We ran DFT-PBEsol on the band of the bend of OH bonded to Ga and In (the 2nd highest in wavenumber of 4 such; one mode per cell) at the reacting site before the step O-H* + O-WF5* → (O)2WF4* + HF (earlier: WF6 binds at O-H and loses F as HF) on amorphous InGaZnO4 with 6.9 OH per nm² (1.2 nm² cell) (remark: such values missed their lab check in r2SCAN+rVV10; one small patch, and a learned potential made the glass) and found that its harmonic wavenumber is 1015 cm-1.
When Na on Ga's site in wurtzite GaN (space group P63mc) (charge -1, Cs but nearly C3v symmetry, local vibrational mode: the 3rd highest of 8, mostly of atoms other than the defect's Na) is calculated with HSE06 at r2SCAN's lattice (remark: may lie within the host's longitudinal optical band), the harmonic wavenumber is 768 cm-1.
We ran DFT-r2SCAN on Hf-site La adjacent to a H interstitial defect ($\mathrm{La_{Hf}}$–$\mathrm{H_{i}}$) in monoclinic HfO$_2$ (charge -2, C1 symmetry, local vibrational mode: the 3rd highest of 3) and found that its harmonic wavenumber is 976 cm-1, its harmonic wavenumber (96-site cell, one k-point) is 980 cm-1 and its harmonic wavenumber (¹⁸O in place of ¹⁶O at an O 2.30 Å from the defect's H) is 972 cm-1.
When the band of the rock of CH3 bonded to C (mixed with the C-C stretch of CH3 bonded to C; the 3rd highest in wavenumber of 3 such; 2 modes per cell) at the reacting site after the step O-SiMe3* + AlMe2(OiPr) → O-AlMe(OiPr)* + SiMe4 (earlier: SiMe3(NMe2) binds at O-H and loses NMe2 as HNMe2) on OH-terminated α-cristobalite SiO$_2$(101) with 4.9 single Si-OH groups per nm² (1.6 nm² cell) is calculated with rev-vdW-DF2 (remark: such values missed their lab check in r2SCAN+rVV10; the product may have lower forms), the harmonic wavenumber (intensity-weighted mean) is 904 cm-1.
When the band of the N-H stretch of hydrogen-bonded NH2 bonded to Hf and Si (one mode per cell) at the reacting site after the step N-H* + HfI4 → N-HfI3* + HI on β-Si$_3$N$_4$(0001) with NH$_2$ and NH coverages of 6.0 and 6.0 nm⁻² (1.5 nm² cell) is calculated with r2SCAN+rVV10 (remark: such values missed their lab check in r2SCAN+rVV10; the product may have lower forms), the harmonic wavenumber is 3204 cm-1 and the harmonic wavenumber with D in place of H is 2327 cm-1.
We ran r2SCAN+rVV10 on the band of the symmetric Hf-O stretch of O bonded to Hf and two Zr (mixed with the skeletal bend at Zr bonded to seven O; one mode per cell) at the reacting site after the step HfCl3* → HfCl2* + Cl* (earlier: HfCl4 dissociates at its bond to Cl) on adsorbate-free monoclinic ZrO$_2$($\bar{1}$11) (1.3 nm² cell) (remark: such values missed their lab check in r2SCAN+rVV10; the product may have lower forms) and found that its harmonic wavenumber is 658 cm-1.
When Ge-site Sn adjacent to a F interstitial defect ($\mathrm{Sn_{Ge}}$–$\mathrm{F_{i}}$) in zinc-blende Si$_{0.5}$Ge$_{0.5}$ (space group F$\bar{4}$3m) (an ordered alloy, charge +1, C1 but nearly Cs symmetry, local vibrational mode: the 2nd highest of 5 found about its light atoms, mostly of atoms other than the defect's F) is calculated with DFT-r2SCAN (remark: the defect has a further local mode, which wasn't calculated), the harmonic wavenumber is 430 cm-1, the harmonic wavenumber (64-site cell, one k-point) is 430 cm-1 and the harmonic wavenumber (³⁰Si in place of ²⁸Si at a Si 1.68 Å from the defect's F) is 425 cm-1.
We ran RPBE at r2SCAN's lattice on Mg on Ga's site next to Si on Ga's site in beta-Ga2O3 (space group C2/m) (charge 0, at a 6-fold site of Ga and a 4-fold site of Ga, C1 symmetry, local vibrational mode: the 2nd highest of 4, mainly a stretch of O-Si) (remark: its lab check passed, but had no case like this) and found that its harmonic wavenumber is 874 cm-1.
When a loss peak (mostly the antisymmetric deformation of CH3 bonded to Si) in the infrared difference spectrum (after less before, reacting groups only, field normal to the surface, 20 cm-1 line width) of the step O-SiMe3* + AlMe3 → O-AlMe2* + SiMe4 (earlier: SiMe3(NMe2) binds at O-H and loses NMe2 as HNMe2) on hydroxylated α-Al$_2$O$_3$(0001) (15.3 bridging OH/nm²) (1.4 nm² cell) is calculated with r2SCAN+rVV10 (remark: such values missed their lab check in r2SCAN+rVV10; the product may have lower forms), the harmonic wavenumber is 1490 cm-1.
When a C-on-Si antisite defect adjacent to Si-site vanadium in 4H-SiC (space group P6$_3$mc) (4H polytype, charge -1, C1 symmetry, local vibrational mode: the 3rd highest of 5 found about its light atoms, mostly of atoms other than the defect's C, in a phonon gap) is calculated with PBEsol at r2SCAN's lattice (remark: its lab check passed, but had no case like this; the defect has a further local mode, which wasn't calculated), the harmonic wavenumber (96-site cell, one k-point) is 703 cm-1.
When the band of the bend of CH bonded to two C and Co (the 5th highest in wavenumber of 6 such; 2 modes per cell) at the reacting site after the step CoCp(CO)2 → Co(C5H5)(CO)* + CO* on bare (111)-oriented Rh (1.0 nm² cell) is calculated with rev-vdW-DF2 (remark: such values missed their lab check in r2SCAN+rVV10; the product may have lower forms), the harmonic wavenumber (intensity-weighted mean) is 899 cm-1.
When the band of the antisymmetric Mo-C stretch of C bonded to three Mo and O (mixed with the skeletal bend at C bonded to three Mo and O; one mode per cell) at the reacting site after the step CoCp(CO)2 → Co(C5H5)(CO)* + CO* on bare (110)-oriented Mo (1.1 nm² cell) is calculated with r2SCAN+rVV10 (remark: such values missed their lab check in r2SCAN+rVV10; the product may have lower forms), the harmonic wavenumber is 332 cm-1 and the harmonic wavenumber with D in place of H is 332 cm-1.
We ran r2SCAN+rVV10 on the band of the antisymmetric C-H stretch of CH3 bonded to N (the lower in wavenumber of 2 such; 4 modes per cell) at the reacting site after the step Ti(NMe2)4 → Ti(NMe2)3* + NMe2* on Ru(0001), with a quarter layer of O in hcp hollows (2×2) (1.0 nm² cell) (remark: such values missed their lab check in r2SCAN+rVV10; the product may have lower forms) and found that its harmonic wavenumber (intensity-weighted mean) is 2971 cm-1, its anharmonic wavenumber (Morse estimate) is 2840 cm-1 and its harmonic wavenumber with D in place of H is 2198 cm-1.
When the band of the umbrella of CH3 bonded to N (mixed with the antisymmetric deformation of CH3 bonded to N; 7 modes per cell) at the reacting site after the step Ti(NMe2)4 → Ti(NMe2)3* + NMe2* on bare (111)-oriented Ir (1.0 nm² cell) is calculated with r2SCAN+rVV10 (remark: such values missed their lab check in r2SCAN+rVV10; the product may have lower forms), the harmonic wavenumber (intensity-weighted mean) is 1426 cm-1 and the harmonic wavenumber with D in place of H is 1057 cm-1.
We ran HSE06 at r2SCAN's lattice on Al-site Ga adjacent to a N self-interstitial ($\mathrm{Ga_{Al}}$–$\mathrm{N_{i}}$) in AlN (charge +1, Cs symmetry, local vibrational mode: the only one, mainly a stretch of N-N) and found that its harmonic wavenumber is 1590 cm-1.
When a substitutional C dopant adjacent to a substitutional Si dopant (CGe–SiGe) in Ge (at the measured lattice, charge 0, C3v symmetry, local vibrational mode: the 2nd highest of 4, 2-fold degenerate) is calculated with DFT-r2SCAN, the harmonic wavenumber is 494 cm-1, the harmonic wavenumber (64-site cell, one k-point) is 509 cm-1, the harmonic wavenumber (¹³C in place of ¹²C at the defect's C) is 477 cm-1 and the harmonic wavenumber (³⁰Si in place of ²⁸Si at the defect's Si) is 493 cm-1.
We ran rev-vdW-DF2 on the band of the symmetric Hf-Cl stretch of Cl bonded to Hf (mixed with the motion of the slab's own bonds; one mode per cell) at the reacting site after the step O-H* + O-HfCl3* → (O)2HfCl2* + HCl (earlier: HfCl4 binds at O-H and loses Cl as HCl) on OH/H-terminated Si(100)-(2×1) (one of each per dimer, all OH on the same side of the dimer row) (1.2 nm² cell) (remark: the product may have lower forms; less sure, as it couples to atoms that were held) and found that its harmonic wavenumber is 363 cm-1.
When the band of the bend of OH bonded to three La (the 2nd highest in wavenumber of 3 such; one mode per cell) at the reacting site before the step O-HfCl3* + H2O → O-HfCl2(OH)* + HCl (earlier: HfCl4 binds at O-H and loses Cl as HCl) on hydroxylated hexagonal La2O3(0001), with 10.0 OH per nm² (1.2 nm² cell) is calculated with rev-vdW-DF2 (remark: such values missed their lab check in r2SCAN+rVV10; one of several forms of this termination; less sure, as it couples to atoms that were held), the harmonic wavenumber is 624 cm-1.
When N on O's site next to Y on Hf's site in HfZrO4 (space group Pc) (polar orthorhombic phase, Hf and Zr in alternate (001) planes, charge 0, at a 3-fold site of O, C1 symmetry, local vibrational mode: the only one, an asymmetric O-N-Zr stretch) is calculated with PBEsol at r2SCAN's lattice (remark: its lab check passed, but had no case like this; may lie within the host's longitudinal optical band), the harmonic wavenumber is 837 cm-1.
We ran HSE06 at r2SCAN's lattice on Ca-site La adjacent to a H interstitial defect ($\mathrm{La_{Ca}}$–$\mathrm{H_{i}}$) in CaF$_2$ (space group Fm$\bar{3}$m) (charge 0, C4v symmetry, local vibrational mode: the 2nd highest of 2, 2-fold degenerate) and found that its harmonic wavenumber is 964 cm-1.
We ran rev-vdW-DF2 on the band of the bend of CH bonded to two C (the 6th highest in wavenumber of 6 such; 2 modes per cell) at the reacting site after the step RuCp2 → Ru(C5H5)* + C5H5* on bare (111)-oriented Al (1.1 nm² cell) (remark: such values missed their lab check in r2SCAN+rVV10; the product may have lower forms) and found that its harmonic wavenumber (intensity-weighted mean) is 736 cm-1.